DFT results

Calculations on Mg$_2$ScSbO$_6$ (space group R3) with r2SCAN yield a volume of 11 Å³/atom.